DFT results

At the r2SCAN meta-GGA level, MgO (F-43m) shows a largest coupling of a longitudinal thickness vibration of 6.3 %, a largest longitudinal piezoelectric strain coefficient of 5.1 pC/N, a largest longitudinal piezoelectric stress coefficient of 0.90 C/m², a largest transverse coefficient e31,f of a clamped film of 0.78 C/m², a largest longitudinal piezoelectric voltage coefficient of 90.8 mV m/N and a largest harvesting figure e31,f²/ε of 12.1 GPa.

According to r2SCAN meta-GGA, Al5Sb3Te3 (Cm, no. 8) has a largest coupling of a longitudinal thickness vibration of 0.2 %, a largest longitudinal piezoelectric strain coefficient of 1.4 pC/N, a largest longitudinal piezoelectric stress coefficient of 0.12 C/m², a largest transverse coefficient e31,f of a clamped film of 0.04 C/m², a largest longitudinal piezoelectric voltage coefficient of 14.8 mV m/N and a largest harvesting figure e31,f²/ε of 0.0 GPa.

At the r2SCAN+U, with HSE06's ε∞ level, NaCo2(SeO4)2(OH)·H2O (Cm, no. 8) shows a largest coupling of a longitudinal thickness vibration of 2.8 %, a largest longitudinal piezoelectric voltage coefficient of 53.2 mV m/N, a largest harvesting figure e31,f²/ε of 0.6 GPa and a largest coupling of a shear thickness vibration of 0.8 %.

According to r2SCAN+U, with HSE06's ε∞, lithium nickel titanium oxide (Li4Ni3Ti5O16) (Cm, no. 8) has a largest coupling of a longitudinal thickness vibration of 6.3 %, a largest longitudinal piezoelectric voltage coefficient of 38.7 mV m/N, a largest harvesting figure e31,f²/ε of 4.8 GPa and a largest coupling of a shear thickness vibration of 6.8 %.

According to r2SCAN meta-GGA, lithium calcium germanate (I-42m, no. 121) has a largest coupling of a longitudinal thickness vibration of 7.8 %, a largest longitudinal piezoelectric strain coefficient of 11.4 pC/N, a largest longitudinal piezoelectric stress coefficient of 1.08 C/m², a largest transverse coefficient e31,f of a clamped film of 1.75 C/m², a largest longitudinal piezoelectric voltage coefficient of 109.2 mV m/N and a largest harvesting figure e31,f²/ε of 29.2 GPa.

According to r2SCAN meta-GGA, Ga2GeTe (I-42d, no. 122) has a largest coupling of a longitudinal thickness vibration of 1.2 %, a largest longitudinal piezoelectric strain coefficient of 5.2 pC/N, a largest longitudinal piezoelectric stress coefficient of 0.43 C/m², a largest transverse coefficient e31,f of a clamped film of 0.40 C/m², a largest longitudinal piezoelectric voltage coefficient of 34.7 mV m/N and a largest harvesting figure e31,f²/ε of 1.2 GPa.

At the r2SCAN+U, with HSE06's ε∞ level, lithium cobalt oxide (Li8CoO6) (P63cm, no. 185) shows a largest coupling of a longitudinal thickness vibration of 0.1 %, a largest longitudinal piezoelectric voltage coefficient of 8.9 mV m/N, a largest harvesting figure e31,f²/ε of 0.2 GPa and a largest coupling of a shear thickness vibration of 0.1 %.

According to r2SCAN+U+rVV10, with HSE06's ε∞, brownmillerite Fe2Sr2O5 (Ima2, no. 46) has a largest coupling of a longitudinal thickness vibration of 0.8 %, a largest longitudinal piezoelectric voltage coefficient of 25.5 mV m/N, a largest harvesting figure e31,f²/ε of 3.8 GPa and a largest coupling of a shear thickness vibration of 2.5 %.

According to r2SCAN meta-GGA, lanthanum bismuth selenide (La3BiSe6) (Cmc21, no. 36) has a largest coupling of a longitudinal thickness vibration of 5.51 %, a largest longitudinal piezoelectric strain coefficient of 13.4 pC/N, a largest longitudinal piezoelectric stress coefficient of 1.01 C/m², a largest transverse coefficient e31,f of a clamped film of 0.43 C/m², a largest longitudinal piezoelectric voltage coefficient of 61.0 mV m/N and a largest harvesting figure e31,f²/ε of 1.3 GPa.

At the r2SCAN meta-GGA level, lithium zinc tin sulfide (Li2ZnSnS4) (Pmn21, no. 31) shows a largest coupling of a longitudinal thickness vibration of 1.3 %, a largest longitudinal piezoelectric strain coefficient of 4.9 pC/N, a largest longitudinal piezoelectric stress coefficient of 0.27 C/m², a largest transverse coefficient e31,f of a clamped film of 0.27 C/m², a largest longitudinal piezoelectric voltage coefficient of 69.5 mV m/N and a largest harvesting figure e31,f²/ε of 1.1 GPa.

At the r2SCAN+rVV10 level, Cd5OS4 (I-4m2, no. 119) shows a largest coupling of a longitudinal thickness vibration of 3.5 %, a largest longitudinal piezoelectric strain coefficient of 12.6 pC/N, a largest longitudinal piezoelectric stress coefficient of 0.56 C/m², a largest transverse coefficient e31,f of a clamped film of 0.62 C/m², a largest longitudinal piezoelectric voltage coefficient of 130.9 mV m/N and a largest harvesting figure e31,f²/ε of 4.3 GPa.

According to r2SCAN, with HSE06's ε∞, La3FeO6 (Cmc21) has a largest coupling of a longitudinal thickness vibration of 0.0 %, a largest longitudinal piezoelectric voltage coefficient of 9.4 mV m/N, a largest harvesting figure e31,f²/ε of 0.7 GPa and a largest coupling of a shear thickness vibration of 0.4 %.

At the r2SCAN meta-GGA level, ZrLaSbO6 (P312, no. 149) shows a largest coupling of a longitudinal thickness vibration of 0.1 %, a largest longitudinal piezoelectric strain coefficient of 2.2 pC/N, a largest longitudinal piezoelectric stress coefficient of 0.20 C/m², a largest transverse coefficient e31,f of a clamped film of 0.40 C/m², a largest longitudinal piezoelectric voltage coefficient of 13.6 mV m/N and a largest harvesting figure e31,f²/ε of 1.0 GPa.

At the r2SCAN meta-GGA level, MgTe (F-43m) shows a largest coupling of a longitudinal thickness vibration of 0.5 %, a largest longitudinal piezoelectric strain coefficient of 3.6 pC/N, a largest longitudinal piezoelectric stress coefficient of 0.14 C/m², a largest transverse coefficient e31,f of a clamped film of 0.12 C/m², a largest longitudinal piezoelectric voltage coefficient of 55.6 mV m/N and a largest harvesting figure e31,f²/ε of 0.2 GPa.

At the r2SCAN meta-GGA level, wurtzite-stannite copper zinc germanium sulfide shows a largest coupling of a longitudinal thickness vibration of 0.2 %, a largest longitudinal piezoelectric strain coefficient of 1.4 pC/N, a largest longitudinal piezoelectric stress coefficient of 0.15 C/m², a largest transverse coefficient e31,f of a clamped film of 0.17 C/m², a largest longitudinal piezoelectric voltage coefficient of 15.2 mV m/N and a largest harvesting figure e31,f²/ε of 0.3 GPa.

According to r2SCAN meta-GGA, Sr3Si9B36C (R3m) has a largest coupling of a longitudinal thickness vibration of 0.0 %, a largest longitudinal piezoelectric strain coefficient of 0.1 pC/N, a largest longitudinal piezoelectric stress coefficient of 0.02 C/m², a largest transverse coefficient e31,f of a clamped film of 0.01 C/m², a largest longitudinal piezoelectric voltage coefficient of 0.6 mV m/N and a largest harvesting figure e31,f²/ε of 0.0 GPa.

According to r2SCAN meta-GGA, zinc telluride (F-43m, no. 216) has a largest coupling of a longitudinal thickness vibration of 0.1 %, a largest longitudinal piezoelectric strain coefficient of 1.7 pC/N, a largest longitudinal piezoelectric stress coefficient of 0.11 C/m², a largest transverse coefficient e31,f of a clamped film of 0.10 C/m², a largest longitudinal piezoelectric voltage coefficient of 17.9 mV m/N and a largest harvesting figure e31,f²/ε of 0.1 GPa.

At the r2SCAN+U, with HSE06's ε∞ level, orthorhombic FeGaO3 (Pna21) shows a largest coupling of a longitudinal thickness vibration of 1.0 %, a largest longitudinal piezoelectric voltage coefficient of 26.2 mV m/N, a largest harvesting figure e31,f²/ε of 3.5 GPa and a largest coupling of a shear thickness vibration of 1.5 %.

According to r2SCAN+U, with HSE06's ε∞, lithium nickel aluminum oxide (Li2Ni3AlO6) (C2, no. 5) has a largest coupling of a longitudinal thickness vibration of 0.3 %, a largest longitudinal piezoelectric voltage coefficient of 12.3 mV m/N, a largest harvesting figure e31,f²/ε of 1.2 GPa and a largest coupling of a shear thickness vibration of 0.5 %.

According to r2SCAN meta-GGA, ScSbO3 (R3m) has a largest coupling of a longitudinal thickness vibration of 17.0 %, a largest longitudinal piezoelectric strain coefficient of 25.1 pC/N, a largest longitudinal piezoelectric stress coefficient of 1.58 C/m², a largest transverse coefficient e31,f of a clamped film of 1.21 C/m², a largest longitudinal piezoelectric voltage coefficient of 173.5 mV m/N and a largest harvesting figure e31,f²/ε of 11.2 GPa.

At the r2SCAN+rVV10 level, Ga2TeS2 (I41md) shows a largest coupling of a longitudinal thickness vibration of 0.3 %, a largest longitudinal piezoelectric strain coefficient of 2.63 pC/N, a largest longitudinal piezoelectric stress coefficient of 0.10 C/m², a largest transverse coefficient e31,f of a clamped film of 0.13 C/m², a largest longitudinal piezoelectric voltage coefficient of 39.9 mV m/N and a largest harvesting figure e31,f²/ε of 0.3 GPa.

According to r2SCAN+rVV10, stannite-type ZnCu2SiTe4 has a largest coupling of a longitudinal thickness vibration of 0.1 %, a largest longitudinal piezoelectric strain coefficient of 1.12 pC/N, a largest longitudinal piezoelectric stress coefficient of 0.09 C/m², a largest transverse coefficient e31,f of a clamped film of 0.09 C/m², a largest longitudinal piezoelectric voltage coefficient of 10.0 mV m/N and a largest harvesting figure e31,f²/ε of 0.1 GPa.

At the r2SCAN meta-GGA level, Li2CdGeO4 (Pmn21) shows a largest coupling of a longitudinal thickness vibration of 9.7 %, a largest longitudinal piezoelectric strain coefficient of 11.8 pC/N, a largest longitudinal piezoelectric stress coefficient of 1.01 C/m², a largest transverse coefficient e31,f of a clamped film of 1.10 C/m², a largest longitudinal piezoelectric voltage coefficient of 137.0 mV m/N and a largest harvesting figure e31,f²/ε of 15.9 GPa.

According to r2SCAN+rVV10, Ag2ZnSiO4 (Pc) has a largest coupling of a longitudinal thickness vibration of 3.0 %, a largest longitudinal piezoelectric strain coefficient of 16.9 pC/N, a largest longitudinal piezoelectric stress coefficient of 0.64 C/m², a largest transverse coefficient e31,f of a clamped film of 0.87 C/m², a largest longitudinal piezoelectric voltage coefficient of 170.6 mV m/N and a largest harvesting figure e31,f²/ε of 10.3 GPa.

According to r2SCAN meta-GGA, beryllium telluride (F-43m, no. 216) has a largest coupling of a longitudinal thickness vibration of 0.9 %, a largest longitudinal piezoelectric strain coefficient of 2.8 pC/N, a largest longitudinal piezoelectric stress coefficient of 0.29 C/m², a largest transverse coefficient e31,f of a clamped film of 0.25 C/m², a largest longitudinal piezoelectric voltage coefficient of 37.6 mV m/N and a largest harvesting figure e31,f²/ε of 0.9 GPa.

At the r2SCAN meta-GGA level, AlCdAsSe (R3m, no. 160) shows a largest coupling of a longitudinal thickness vibration of 0.3 %, a largest longitudinal piezoelectric strain coefficient of 2.0 pC/N, a largest longitudinal piezoelectric stress coefficient of 0.20 C/m², a largest transverse coefficient e31,f of a clamped film of 0.08 C/m², a largest longitudinal piezoelectric voltage coefficient of 21.0 mV m/N and a largest harvesting figure e31,f²/ε of 0.1 GPa.

According to r2SCAN+U, fresnoite (TiBa2Si2O8) has a largest coupling of a longitudinal thickness vibration of 8.4 %, a largest longitudinal piezoelectric strain coefficient of 19.1 pC/N, a largest longitudinal piezoelectric stress coefficient of 1.08 C/m², a largest transverse coefficient e31,f of a clamped film of 1.14 C/m², a largest longitudinal piezoelectric voltage coefficient of 140.0 mV m/N and a largest harvesting figure e31,f²/ε of 10.1 GPa.

According to r2SCAN, with HSE06's ε∞, barium chromium fluoride (BaCrF5) (P212121, no. 19) has a largest coupling of a longitudinal thickness vibration of 0.1 %, a largest longitudinal piezoelectric voltage coefficient of 16.6 mV m/N, a largest harvesting figure e31,f²/ε of 0.1 GPa and a largest coupling of a shear thickness vibration of 0.4 %.

At the r2SCAN meta-GGA level, ZnBaGeSe4 (Ama2, no. 40) shows a largest coupling of a longitudinal thickness vibration of 0.415 %, a largest longitudinal piezoelectric strain coefficient of 3.9 pC/N, a largest longitudinal piezoelectric stress coefficient of 0.12 C/m², a largest transverse coefficient e31,f of a clamped film of 0.10 C/m², a largest longitudinal piezoelectric voltage coefficient of 50.8 mV m/N and a largest harvesting figure e31,f²/ε of 0.1 GPa.

At the r2SCAN+U, with HSE06's ε∞ level, LiCoPO4 (Cc) shows a largest coupling of a longitudinal thickness vibration of 3.3 %, a largest longitudinal piezoelectric voltage coefficient of 123.6 mV m/N, a largest harvesting figure e31,f²/ε of 3.9 GPa and a largest coupling of a shear thickness vibration of 6.6 %.

According to r2SCAN+rVV10, chalcopyrite GaAlAs2 (I-42d) has a largest coupling of a longitudinal thickness vibration of 0.1 %, a largest longitudinal piezoelectric strain coefficient of 1.18 pC/N, a largest longitudinal piezoelectric stress coefficient of 0.14 C/m², a largest transverse coefficient e31,f of a clamped film of 0.12 C/m², a largest longitudinal piezoelectric voltage coefficient of 11.5 mV m/N and a largest harvesting figure e31,f²/ε of 0.1 GPa.

According to r2SCAN meta-GGA, ZnCaOSe (P63mc, no. 186) has a largest coupling of a longitudinal thickness vibration of 3.1 %, a largest longitudinal piezoelectric strain coefficient of 7.8 pC/N, a largest longitudinal piezoelectric stress coefficient of 0.60 C/m², a largest transverse coefficient e31,f of a clamped film of 0.76 C/m², a largest longitudinal piezoelectric voltage coefficient of 71.0 mV m/N and a largest harvesting figure e31,f²/ε of 5.7 GPa.